r2SCAN run on Li2Nb4O11 (C2/c) finished: depth of the self-trapped electron's level = 0.88 eV, electron self-trapping energy = 0.18 eV, self-trapping energy of an electron on a metal or metalloid = 0.18 eV
r2SCAN run on Zr3TiSn4O12 (Pm) finished: depth of the self-trapped electron's level = 1.49 eV, electron self-trapping energy = 0.68 eV, self-trapping energy of an electron on a metal or metalloid = 0.68 eV
r2SCAN run on layered perovskite Ca3Ti2O7 finished: depth of the self-trapped electron's level = 0.52 eV, electron self-trapping energy = 0.05 eV, depth of the level of an electron self-trapped on Ti = 0.52 eV
r2SCAN run on K3V5O14 (P31m) finished: depth of the self-trapped electron's level = 1.19 eV, electron self-trapping energy = 0.52 eV